Computed values

1. Sc12Cu6In (Im-3): r2SCAN meta-GGA quadrupole coupling size (Cu) 40.2 MHz, highest NQR line (Cu) 23.0 MHz, field gradient Vzz (In) 0.00 ×10²¹ V/m²
2. RuI2Br (Ama2): r2SCAN+rVV10 quadrupole coupling size (Br) 253 MHz, highest NQR line (Br) 127 MHz
3. Sc2MgCo2 (P4/m): r2SCAN meta-GGA quadrupole coupling size (Co) 23.9 MHz, highest NQR line (Co) 5.10 MHz
4. NaVBr4 (P-1): r2SCAN+U+rVV10 quadrupole coupling size (V) 9.12 MHz, highest NQR line (V) 1.88 MHz
5. Ba5Mg4Zn4 (I4/m): r2SCAN meta-GGA quadrupole coupling size (Zn) 11.3 MHz, highest NQR line (Zn) 3.34 MHz
6. Ba3AcInS6 (R-3c): r2SCAN+rVV10 quadrupole coupling size (In) 32.1 MHz, highest NQR line (In) 5.35 MHz, field gradient Vzz (Ac) -35.8 ×10²¹ V/m², field gradient's asymmetry (Ac) 0.00, field gradient Vzz (S) 5.76 ×10²¹ V/m², field gradient's asymmetry (S) 0.29
7. Hf3Zr3FeSn2 (P-62m): r2SCAN meta-GGA quadrupole coupling size (Zr) 19.9 MHz, highest NQR line (Zr) 5.95 MHz, field gradient Vzz (Fe) 8.06 ×10²¹ V/m², field gradient's asymmetry (Fe) 0.00, field gradient Vzz (Sn) 17.0 ×10²¹ V/m², field gradient's asymmetry (Sn) 0.00
8. ZnPtSbO6 (P-31c): r2SCAN meta-GGA quadrupole coupling size (Sb) 100 MHz, highest NQR line (Sb) 30.0 MHz, field gradient Vzz (O) -11.0 ×10²¹ V/m², field gradient's asymmetry (O) 0.52, quadrupole coupling size (O) 6.81 MHz, highest NQR line (O) 1.95 MHz
9. Ba2Ni2Zn (R-3m): r2SCAN+rVV10 quadrupole coupling size (Ni) 19.9 MHz, highest NQR line (Ni) 9.96 MHz, field gradient Vzz (Zn) 8.61 ×10²¹ V/m², field gradient's asymmetry (Zn) 0.00, quadrupole coupling size (Zn) 25.4 MHz, highest NQR line (Zn) 7.62 MHz
10. ScZn4Al (C2/m): r2SCAN meta-GGA quadrupole coupling size (Zn) 17.3 MHz, highest NQR line (Zn) 5.15 MHz, field gradient Vzz (Al) -2.71 ×10²¹ V/m², field gradient's asymmetry (Al) 0.16, quadrupole coupling size (Al) 9.62 MHz, highest NQR line (Al) 2.87 MHz
11. CrSbTe (P2_13): r2SCAN meta-GGA quadrupole coupling size (Sb) 619 MHz, highest NQR line (Sb) 186 MHz, field gradient Vzz (Te) 27.8 ×10²¹ V/m², field gradient's asymmetry (Te) 0.00
12. VPt5Ge (P4/mmm): r2SCAN meta-GGA quadrupole coupling size (Ge) 7.69 MHz, highest NQR line (Ge) 1.28 MHz
13. ScZrAs (P4/nmm): r2SCAN meta-GGA quadrupole coupling size (Zr) 3.80 MHz, highest NQR line (Zr) 1.14 MHz, field gradient Vzz (As) -2.32 ×10²¹ V/m², field gradient's asymmetry (As) 0.00, quadrupole coupling size (As) 17.5 MHz, highest NQR line (As) 8.73 MHz
14. KLiPO3F·H2O (P2_1/c): r2SCAN meta-GGA quadrupole coupling size (Li) 0.070 MHz, highest NQR line (Li) 0.037 MHz, field gradient Vzz (P) 8.58 ×10²¹ V/m², field gradient's asymmetry (P) 0.10, field gradient Vzz (F) 16.4 ×10²¹ V/m², field gradient's asymmetry (F) 0.04
15. Ti2NbFe5B2 (P4/mbm): r2SCAN meta-GGA quadrupole coupling size (Nb) 3.01 MHz, highest NQR line (Nb) 0.501 MHz, field gradient Vzz (B) -0.08 ×10²¹ V/m², field gradient's asymmetry (B) 0.93, quadrupole coupling size (B) 0.076 MHz, highest NQR line (B) 0.043 MHz
16. Hf2S (P-3m1): r2SCAN meta-GGA quadrupole coupling size (S) 0.913 MHz, highest NQR line (S) 0.456 MHz